Calculated properties

Compound, Symmetry, System, Functional, Remark, Result
periclase (MgO), -, "substitutional N on the O site, net spin moment: 1 μB for charge +4, 0 μB for charge +3", DD-r²SCAN, it has rearranged away from the named sites; an unsure charge correction; such values missed their lab check, "photon energy of vertical emission on electron capture at charge +4, if radiative 5.55 eV; vertical optical transition energy for hole ionization at q = +4 3.07 eV"
monoclinic HfO2, P21/c, "Sr on Hf's site next to a vacancy of O, on the O site with 3 Hf neighbours at a mean 2.08 Å, net spin 0 μB at charge 0 and 1 μB at charge -1", DFT (r2SCAN), the host also self-traps holes; such energies were too low in their lab check, "E_em^vert (h⁺ capture, initial q = -1) 2.30 eV"
wurtzite GaN, -, "N monovacancy neighboring substitutional O on the N site, total magnetic moment 0 μB for q = +2 and 1 μB for q = +1, metastable configuration at q = +2", DD-r²SCAN, the pair isn't bound at some charges; such values missed their lab check, "photon energy of vertical emission on electron capture at charge +2, if radiative 0.30 eV; vertical photoionisation energy for electron release from charge state +1 1.85 eV; E_em^vert (h⁺ capture, initial q = +1) 1.84 eV; vertical optical transition energy for hole ionization at q = +2 3.39 eV"
monoclinic Ga2O3, -, "substitutional Co on the Ga site, at the Ga site with 6 O neighbors (average distance 2.00 Å), spin moment 2 μB in the 0 charge state and 3 μB in the -1 charge state, with the 0 charge state in a metastable structure", DD-r²SCAN, a lower electronic state was found; the host also self-traps holes; such values missed their lab check, "E_em^vert (h⁺ capture, initial q = -1) 1.37 eV; vertical optical transition energy for hole ionization at q = 0 3.77 eV"
cuprite (Cu2O), -, "substitutional Zn on the Cu site, net spin moment: 0 μB for charge +1, 1 μB for charge 0", DFT (r2SCAN), such energies were too low in their lab check, "photon energy of vertical emission on electron capture at charge +1, if radiative 0.20 eV; vertical photoionisation energy for electron release from charge state 0 0.48 eV; E_em^vert (h⁺ capture, initial q = 0) 0.31 eV; vertical optical transition energy for hole ionization at q = +1 0.59 eV"
diamond cubic Si, Fd-3m, "Te on Si's site next to Te on Si's site, net spin 0 μB at charge +2 and 1 μB at charge +1", DD-r²SCAN, it has rearranged away from the named sites; such values missed their lab check, "photon energy of vertical emission on electron capture at charge +2, if radiative 0.36 eV; vertical photoionisation energy for electron release from charge state +1 0.43 eV; E_em^vert (h⁺ capture, initial q = +1) 0.71 eV; vertical optical transition energy for hole ionization at q = +2 0.79 eV"
bixbyite In2O3, Ia-3, "substitutional Se on the O site, net spin moment: 1 μB for charge +1, 0 μB for charge 0", DFT (r2SCAN), one charge is never the lowest (negative U); the host also self-traps holes; such energies were too low in their lab check, "E_em^vert (h⁺ capture, initial q = 0) 0.09 eV"
monoclinic ZrO2, P21/c, "As on O's site, on the O site with 3 Zr neighbours at a mean 2.09 Å, net spin 0 μB at charge +5 and 1 μB at charge +4, in a metastable form at charge +4", HISS, it has rearranged away from the named sites; one charge is never the lowest (negative U); the host also self-traps holes; such values missed their lab check, "E_em^vert (h⁺ capture, initial q = +4) 2.47 eV; vertical optical transition energy for hole ionization at q = +5 4.68 eV"
corundum (Al2O3), -, "substitutional N on the O site, net spin moment: 1 μB for charge +4, 0 μB for charge +3", DFT (r2SCAN), it has rearranged away from the named sites; the same atoms are lower as another defect; an unsure charge correction; one charge would lose its carrier to a band; such energies were too low in their lab check, "photon energy of vertical emission on electron capture at charge +4, if radiative 6.04 eV; vertical optical transition energy for hole ionization at q = +4 1.11 eV"
cubic GaAs, -, "substitutional Cl on the As site, net spin moment: 0 μB for charge +2, 1 μB for charge +1", HISS, one charge is never the lowest (negative U); such values missed their lab check, "photon energy of vertical emission on electron capture at charge +2, if radiative 0.06 eV; vertical photoionisation energy for electron release from charge state +1 0.82 eV; E_em^vert (h⁺ capture, initial q = +1) 0.90 eV; vertical optical transition energy for hole ionization at q = +2 1.66 eV"
hexagonal La2O3, P-3m1, "substitutional Co on the La site, total magnetic moment 3 μB for q = -1 and 2 μB for q = -2, metastable configuration at q = -1", HISS, it has rearranged away from the named sites; such values missed their lab check, "photon energy of vertical emission on electron capture at charge -1, if radiative 0.30 eV; vertical photoionisation energy for electron release from charge state -2 2.91 eV"
low quartz (SiO2), -, "interstitial H neighboring a Si monovacancy, total magnetic moment 1 μB for q = 0 and 0 μB for q = -1, metastable configuration at q = -1", hybrid DFT (HSE06), such energies were too low in their lab check, "photon energy of vertical emission on electron capture at charge 0, if radiative 1.53 eV; vertical photoionisation energy for electron release from charge state -1 5.92 eV; E_em^vert (h⁺ capture, initial q = -1) 1.90 eV; vertical optical transition energy for hole ionization at q = 0 6.30 eV"
4H-SiC, -, "interstitial H neighboring a C monovacancy, at the h site of C, total magnetic moment 1 μ_B for q = +2 and 0 μ_B for q = +1, metastable configuration for q = +1", DFT (r2SCAN), one charge is never the lowest (negative U); such energies were too low in their lab check, "photon energy of vertical emission on electron capture at charge +2, if radiative 1.52 eV; vertical optical transition energy for hole ionization at q = +2 1.08 eV"
ordered Hf0.5Zr0.5O2, Pc, "substitutional C on the O site, initial O site with Hf×2, Zr×2 at ⟨d⟩ = 2.19 Å, final O site after gaining an electron with Hf×2, Zr×2 at ⟨d⟩ = 2.19 Å, spin moment 0 μB at q = +4, 1 μB at q = +3, metastable configuration for q = +3", DFT (r2SCAN), it has rearranged away from the named sites; the host also self-traps holes; such energies were too low in their lab check, "E_em^vert (h⁺ capture, initial q = +3) 2.24 eV"
cubic diamond (C), -, "substitutional Co dopant, net spin moment: 1 μB for charge 0, 2 μB for charge -1", hybrid DFT (HSE06), such energies were too low in their lab check, "photon energy of vertical emission on electron capture at charge 0, if radiative 1.80 eV; vertical photoionisation energy for electron release from charge state -1 2.26 eV; E_em^vert (h⁺ capture, initial q = -1) 3.03 eV; vertical optical transition energy for hole ionization at q = 0 3.49 eV"
B4 ZnO, -, "interstitial H neighboring substitutional N on the O site, total magnetic moment 1 μB for q = +1 and 0 μB for q = 0, metastable configuration at q = +1", HISS, such values missed their lab check, "photon energy of vertical emission on electron capture at charge +1, if radiative 1.14 eV; vertical optical transition energy for hole ionization at q = +1 2.32 eV"
GaSb-I, -, "Ga monovacancy, net spin moment: 1 μB for charge -2, 0 μB for charge -3", hybrid DFT (HSE06), such energies were too low in their lab check, "photon energy of vertical emission on electron capture at charge -2, if radiative 0.23 eV; vertical photoionisation energy for electron release from charge state -3 0.38 eV; E_em^vert (h⁺ capture, initial q = -3) 0.39 eV; vertical optical transition energy for hole ionization at q = -2 0.53 eV"
wurtzite AlN, P6_3mc, "substitutional W on the Al site, net spin moment: 2 μB for charge +1, 3 μB for charge 0", hybrid DFT (HSE06), the spin is unsure; such energies were too low in their lab check, "photon energy of vertical emission on electron capture at charge +1, if radiative 0.74 eV; vertical photoionisation energy for electron release from charge state 0 2.69 eV; E_em^vert (h⁺ capture, initial q = 0) 2.90 eV; vertical optical transition energy for hole ionization at q = +1 4.85 eV"
zircon-type HfSiO4, -, "substitutional Co on the Hf site, net spin moment: 5 μB for charge 0, 4 μB for charge -1", HISS, such values missed their lab check, "photon energy of vertical emission on electron capture at charge 0, if radiative 5.29 eV; vertical photoionisation energy for electron release from charge state -1 8.00 eV; E_em^vert (h⁺ capture, initial q = -1) 0.21 eV; vertical optical transition energy for hole ionization at q = 0 2.91 eV"
InGaZnO4, P2/m, "Zn monovacancy neighboring substitutional Mg on the Zn site, ordered cation arrangement, net magnetization 1 μB (q = +1), 0 μB (q = 0)", DD-r²SCAN, one charge is never the lowest (negative U); such values missed their lab check, "photon energy of vertical emission on electron capture at charge +1, if radiative 0.56 eV; vertical photoionisation energy for electron release from charge state 0 3.66 eV; E_em^vert (h⁺ capture, initial q = 0) 0.42 eV; vertical optical transition energy for hole ionization at q = +1 3.53 eV"
cubic Y2O3, Ia-3, "Sb on Y's site, on the Y site with 6 O neighbours at a mean 2.28 Å, net spin 1 μB at charge -1 and 0 μB at charge -2", DD-r²SCAN, one charge is never the lowest (negative U); such values missed their lab check, "photon energy of vertical emission on electron capture at charge -1, if radiative 0.67 eV; vertical photoionisation energy for electron release from charge state -2 2.96 eV"
rutile TiO2, P42/mnm, "Al on Ti's site, net spin 2 μB at charge +1 and 1 μB at charge 0", hybrid DFT (HSE06), depends on the cell's size; such energies were too low in their lab check, "photon energy of vertical emission on electron capture at charge +1, if radiative 1.67 eV"
rhombohedral LaAlO3, R-3c, "La monovacancy, net spin moment: 1 μB for charge -2, 0 μB for charge -3", HISS, such values missed their lab check, "photon energy of vertical emission on electron capture at charge -2, if radiative 3.36 eV; vertical optical transition energy for hole ionization at q = -2 2.80 eV"